Computed values

baddeleyite-type HfO$_2$, tin replacing hafnium neighboring copper in an interstitial position, charge +2, spin 1/2, about C1 symmetry, nucleus: O with 1 Cu at 1.91 Å, 2 Hf at 2.15 to 2.21 Å and 1 Sn at 2.17 Å, 1.91 Å from the atom with the most spin / DD-PBE0 on HSE06 geometries / ¹⁷O isotropic hyperfine coupling constant: -31.7 MHz / anisotropic ¹⁷O hyperfine coupling constant b (A∥ = a + 2b): -17.1 MHz / N↑ − N↓ in the atom's Voronoi cell: 0.093 electrons
baddeleyite (ZrO$_2$), nickel replacing zirconium, charge 0, spin 1, about C1 symmetry, nucleus: O with 3 Zr at 2.03 to 2.18 Å, 4.52 Å from the atom with the most spin / DD-PBE0 on HSE06 geometries (remark: a lower, rearranged state exists) / ¹⁷O isotropic hyperfine coupling constant: -2.43 MHz / anisotropic ¹⁷O hyperfine coupling constant b (A∥ = a + 2b): -2.78 MHz / e²qQ/h for ¹⁷O: -1.00 MHz / N↑ − N↓ in the atom's Voronoi cell: 0.030 electrons
quartz (SiO$_2$) (space group P3$_2$21), carbon replacing oxygen neighboring zirconium replacing silicon, charge +1, spin 1/2, about C1 symmetry, nucleus: O with 2 Si at 1.60 to 1.62 Å, 2.88 Å from the atom with the most spin / PBEsol on HSE06 geometries (remark: a lower, rearranged state exists) / ¹⁷O isotropic hyperfine coupling constant: -5.01 MHz / anisotropic ¹⁷O hyperfine coupling constant b (A∥ = a + 2b): -3.93 MHz / e²qQ/h for ¹⁷O: -4.83 MHz / N↑ − N↓ in the atom's Voronoi cell: 0.023 electrons
alpha-Al$_2$O$_3$ (space group R-3c), magnesium replacing aluminum neighboring yttrium replacing aluminum, charge +2, spin 3/2, about C1 symmetry, nucleus: O with 3 Al at 1.89 to 2.14 Å, with the most spin / HSE06 hybrid DFT / ¹⁷O isotropic hyperfine coupling constant: -17.4 MHz / anisotropic ¹⁷O hyperfine coupling constant b (A∥ = a + 2b): -37.5 MHz / e²qQ/h for ¹⁷O: -11.9 MHz / quadrupolar asymmetry parameter η$_Q$: 0.29 / N↑ − N↓ in the atom's Voronoi cell: 0.725 electrons / integrated s spin density inside the atomic PAW sphere: 0.012 electrons
HfZrO4 (space group Pc), Sc on Hf's site next to W on Hf's site, polar orthorhombic phase, Hf and Zr in alternate (001) planes, charge 0, spin 1/2, about C1 symmetry, nucleus: O with 1 W at 1.96 Å, 2 Zr at 2.13 to 2.23 Å and 1 Sc at 2.49 Å, 1.96 Å from the atom with the most spin / HSE06 hybrid DFT / ¹⁷O isotropic hyperfine coupling constant: 2.35 MHz / anisotropic ¹⁷O hyperfine coupling constant b (A∥ = a + 2b): -4.32 MHz / e²qQ/h for ¹⁷O: -2.56 MHz / quadrupolar asymmetry parameter η$_Q$: 0.87 / N↑ − N↓ in the atom's Voronoi cell: 0.024 electrons / spin-up minus spin-down p occupation in the atom's PAW sphere: 0.001 electrons
beta-Ga$_2$O$_3$ (space group C2/m), calcium replacing gallium neighboring iron replacing gallium, charge +1, spin 3/2, on the Ga site with 6 O at a mean 2.00 Å and the Ga site with 6 O at a mean 2.00 Å, about C1 symmetry, nucleus: O with 1 Fe at 1.83 Å and 2 Ga at 1.90 to 2.02 Å, 1.83 Å from the atom with the most spin / PBEsol on HSE06 geometries (remark: the ground state is unsure) / ¹⁷O isotropic hyperfine coupling constant: -4.78 MHz / anisotropic ¹⁷O hyperfine coupling constant b (A∥ = a + 2b): 5.34 MHz / e²qQ/h for ¹⁷O: -4.77 MHz / N↑ − N↓ in the atom's Voronoi cell: 0.129 electrons
hafnon (HfSiO$_4$), phosphorus replacing silicon neighboring a silicon vacancy, charge 0, spin 1/2, about C1 symmetry, nucleus: O with 1 O at 1.31 Å and 2 Hf at 2.18 to 2.29 Å, 1.31 Å from the atom with the most spin / PBEsol on HSE06 geometries / ¹⁷O isotropic hyperfine coupling constant: -10.9 MHz / anisotropic ¹⁷O hyperfine coupling constant b (A∥ = a + 2b): -48.3 MHz / e²qQ/h for ¹⁷O: -12.8 MHz / N↑ − N↓ in the atom's Voronoi cell: 0.284 electrons
MgO (space group Fm-3m), Ti on Mg's site next to a vacancy of Mg, charge +2, spin 1, about C2v symmetry, nucleus: O with 6 Mg at 2.07 to 2.13 Å, 2.96 Å from the atom with the most spin, mean of 2 alike / DD-PBE0 on HSE06 geometries (remark: HSE06, which gave the structure, may spread the hole too far) / ¹⁷O isotropic hyperfine coupling constant: -0.82 MHz / anisotropic ¹⁷O hyperfine coupling constant b (A∥ = a + 2b): -1.92 MHz / e²qQ/h for ¹⁷O: -0.61 MHz / N↑ − N↓ in the atom's Voronoi cell: 0.020 electrons